We ran DFT (r2SCAN) on HfTi5Ga6 (Immm) and found that its Ga 4p orbital occupancy per atom is 2.4 and its centroid of the occupied Ga 4p PDOS (EF = 0) is -3.24 eV.

We ran DFT (r2SCAN) on Bi8Ti4O21 (#5) and found that its conduction-band density-of-states effective mass is 4.3 m0, its Nc at 300 K is 2.3e+20 cm⁻³, its energy distance from the lowest conduction band to the next is 0.00 eV, its mh is 5.2 m0, its density of states effective mass of holes is 7.0 m0 and its effective DOS Nv (T = 300 K) is 4.7e+20 cm⁻³.

When Na2LiNpCl8 (#10) is calculated with r2SCAN+U, the magnitude of CQ(Li) is 0.311 MHz and the highest nuclear quadrupole resonance frequency of lithium is 0.156 MHz.

We ran r2SCAN shifted to the HSE06 gap on BaLa7Mg5Nb3O24 (#1) and found that its lowest photon energy with direct absorption coefficient α_dir ≥ 1 μm⁻¹ is 4.91 eV, its calculated E_onset − Eg is 0.20 eV, its lowest photon energy with direct absorption coefficient α_dir ≥ 10 μm⁻¹ is 5.34 eV, its optical absorption coefficient for vertical transitions at a wavelength of 589 nm is 0.00 per μm and its photovoltaic efficiency limit of a 0.5 μm film from direct optical transitions is 0.0 %.

We ran hybrid DFT (HSE06) on ZnSO4 (#31) and found that its calculated minimum vertical gap between the valence and conduction bands is 6.38 eV and its calculated band gap including spin-orbit coupling is 6.23 eV.

When RbCON4H (#2) is calculated with hybrid DFT (HSE06), the calculated energy gap is 5.21 eV.

We ran r2SCAN+rVV10 on GaSiAsS (P3m1) and found that its magnitude of CQ(S) is 12.2 MHz and its highest nuclear quadrupole resonance frequency of sulfur is 6.10 MHz.

When Ca2MgAu2Al3 (#8) is calculated with DFT (r2SCAN), the closest Au–Al contact distance is 2.61 Å, the closest Mg–Au contact distance is 2.71 Å and the closest Ca–Au contact distance is 2.93 Å.

We ran DFT (r2SCAN) on ScAgZnGa (F-43m) and found that its heat of formation is -0.31 eV/atom.

We ran DFT (r2SCAN) on MnFe6Ge (#187) and found that its interband part of Im ε(ω) at a photon energy of 3 eV is 15 and its interband part of Im ε(ω) at a photon energy of 5 eV is 8.1.

We ran r2SCAN+rVV10 on K6Te2Se (Immm) and found that its Bader partial charge averaged over K sites is 0.77 e, its Bader partial charge averaged over Te sites is -1.54 e and its Bader partial charge averaged over Se sites is -1.56 e.

When Y3Sb2Se (#71) is calculated with r2SCAN+rVV10, the spectral extent of optical hyperbolicity is 0.00 eV and the mean imaginary part of the interband dielectric function from 800 to 2500 nm is 2.0.

When YMn2GeN (#63) is calculated with DFT (r2SCAN), the DOS at the Fermi level is 0.39 per eV per atom.

When Ca3Pd2Zn9 (#71) is calculated with DFT (r2SCAN), the (ρλ)_max (worst transport axis) is 20.9 ×10⁻¹⁶ Ω m².

When TaNi2Cu (#139) is calculated with DFT (r2SCAN), the principal EFG component Vzz at the Ta site is 9.25 ×10²¹ V/m², the EFG asymmetry parameter η at the Ta site is 0.00, the magnitude of CQ(Ta) is 709 MHz, the highest nuclear quadrupole resonance frequency of tantalum is 152 MHz, the principal EFG component Vzz at the Ni site is -4.18 ×10²¹ V/m² and the EFG asymmetry parameter η at the Ni site is 0.00.

We ran DFT (r2SCAN) on SmCuSi (#194) and found that its principal EFG component Vzz at the Cu site is 7.93 ×10²¹ V/m², its EFG asymmetry parameter η at the Cu site is 0.00, its magnitude of CQ(Cu) is 42.2 MHz, its highest nuclear quadrupole resonance frequency of copper is 21.1 MHz, its principal EFG component Vzz at the Si site is -0.09 ×10²¹ V/m² and its EFG asymmetry parameter η at the Si site is 0.00.

When ZrTi5C3 (C2/m) is calculated with DFT (r2SCAN) (remark: metallic, and in good metals electrons carry most of the heat), the κe (Wiedemann–Franz, 300 K) is 18 W/(m K), the bulk-to-shear modulus ratio is 1.75, the longitudinal speed of sound is 8.17 km s⁻¹, the transverse elastic wave velocity vt is 4.65 km s⁻¹, the average elastic wave velocity vm is 5.17 km s⁻¹, the Debye temperature TD is 641 K and the amorphous limit of the lattice thermal conductivity is 1.7 W/(m K).

When Cs2Hg5 (#12) is calculated with DFT (r2SCAN), the Hg 5d partial density of states at the Fermi level per eV per Hg atom is 0.003.

We ran r2SCAN+rVV10 on C15H11AsOS2 (#9) and found that its conduction-band effective mass at 7° from the c axis is 1.4 m0, its electron effective mass me* along the b direction is 3.0 m0 and its electron mass in a direction 7° away from the perpendicular to the b–c plane is 4.0 m0.

When Zr2Rh4In3 (#12) is calculated with DFT (r2SCAN), the interband part of Im ε(ω) at a photon energy of 3 eV is 18 and the interband part of Im ε(ω) at a photon energy of 5 eV is 9.7.

When RbGd2CuSeS3 (Cmcm) is calculated with r2SCAN shifted to the HSE06 gap, the calculated E_onset − Eg is 0.55 eV, the lowest photon energy with direct absorption coefficient α_dir ≥ 10 μm⁻¹ is 3.21 eV, the optical absorption coefficient for vertical transitions at a wavelength of 589 nm is 0.85 per μm and the photovoltaic efficiency limit of a 0.5 μm film from direct optical transitions is 13.3 %.

We ran DFT (r2SCAN) on Ca3Mg2Au3 (#193) and found that its ratio of absorption cross-section to particle volume for a small sphere suspended in water at wavelengths of 400 to 700 nm is 34 μm²/μm³ and its ratio of absorption cross-section to particle volume for a small sphere suspended in water at wavelengths of 700 to 1350 nm is 4.6 μm²/μm³.

When Ba6PdPt2 (P-31m) is calculated with r2SCAN+rVV10, the atomic volume is 44.7 Å3/atom.

We ran DFT (r2SCAN) on Sc2(SO3)3 (#176) and found that its principal EFG component Vzz at the Sc site is -0.60 ×10²¹ V/m², its EFG asymmetry parameter η at the Sc site is 0.00, its magnitude of CQ(Sc) is 3.18 MHz, its highest nuclear quadrupole resonance frequency of scandium is 0.681 MHz, its principal EFG component Vzz at the S site is -22.4 ×10²¹ V/m² and its EFG asymmetry parameter η at the S site is 0.04.